Crystal; Symmetry; Case; Method; Remark; Result; expt.
GaIn₂PAs₂; Imm2, orthorhombic; +1.5% biaxial strain in the (100) plane, other dimensions held; PBE; -; "average nearest-neighbour interatomic distance 2.578 Å; shortest As–X distance (X in the first shell) 2.553 Å; longest center-to-vertex distance in the As coordination polyhedron 2.676 Å"; -
ordered InGa₀.₅Al₀.₅O₃; P6̄m2, hexagonal; +0.8% uniaxial strain along [0001]; LDA; doubtful; hole effective mass (harmonic mean over directions) 1.882 m₀; -
RuTiSr₂O₆; P4/mmm, tetragonal; -; PBE; doubtful: it includes the strain energy of another functional's geometry; enthalpy of formation -2.46 eV per atom; -
V4P2O; P-6m2; -; PBEsol; -; V/N 12.7 Å³/atom; -
copper gallium oxide; R3m, rhombohedral; +1% uniaxial strain along [1-100], other dimensions held; MACE-MPA-0 (machine-learned potential); -; "elastic strain energy 0.746 meV/atom; stress along the uniaxial loading direction (positive for tension) 1.905 GPa"; -
Al₂CoRu; P4/mmm, tetragonal; -; PBE; doubtful: it includes the strain energy of another functional's geometry; enthalpy of formation -0.58 eV per atom; -
Al; Fm-3m; at 9 GPa; rSCAN; -; calculated band gap E_g 0.00 eV; Al (Fm-3m) at ambient pressure: band gap = 0 eV (a metal, no gap)
ordered Sn₀.₅GeSi₁.₅N₄; Pm, monoclinic; +2.4% biaxial strain in the (001) plane, other dimensions held; HSE06@PBE; -; calculated band gap E_g 3.61 eV; -
ordered ZnSn₀.₅Ge₀.₅N₂; Pc, monoclinic; -2% uniaxial strain along [100]; PET-OMat-S (machine-learned potential); -; V/N 12.7 Å³/atom; -
PbZnS2; P-6m2; at 1 GPa; rev-vdW-DF2; -; "unit-cell parameter a 3.863 Å; unit-cell parameter c 16.59 Å; volumetric mass density 5.213 g/cm³; average nearest-neighbour interatomic distance 2.458 Å; shortest Zn–X distance (X in the first shell) 2.235 Å; longest center-to-vertex distance in the Zn coordination polyhedron 2.235 Å"; -
MnPbI₄; R3̄m, rhombohedral; on the lattice of PbCdI4; PBE+D3(BJ); -; bulk modulus K 12 GPa; -
ReMo₃S₅Se₃; Cm, monoclinic; +2.4% biaxial strain in the (100) plane; LDA; doubtful; D(E) averaged from about 0.4 eV below to about 0.4 eV above E_F 0.278 states/eV per atom; -
LiNbO3-type magnesium metatitanate; R3c, rhombohedral; -; PBE; -; "lowest Γ-point phonon frequency excluding acoustic modes (imaginary reported as negative) 235.0 1/cm; direction-averaged optical dielectric constant 5.035; static refractive index n(0) averaged over directions 2.244; birefringence n_∥ − n_⊥ relative to the optic axis -0.133"; MgTiO3 (geikielite (hexagonal), R-3): refractive index = 2.19 (mean index)
ordered AgGa₀.₅Al₀.₅S₂; Aem2, orthorhombic; -; SevenNet-l3i5+D3(BJ) (machine-learned potential); -; "Voigt–Reuss–Hill shear modulus 13.73 GPa; VRH-averaged elastic modulus E 38.54 GPa; highest phonon frequency at q = 0 for the cell used in the calculation 469.4 1/cm; energy relative to the I4̄ ordering 64.74 meV/atom"; -
NbHfSiGeO₈; Cm, monoclinic; -; vdW-DF; doubtful: it includes the strain energy of another functional's geometry; enthalpy of formation -2.59 eV per atom; -
W₃Ti₂ZrN₆; P3m1, trigonal; -; PET-OMAD-S (machine-learned potential); -; V/N 10.1 Å³/atom; -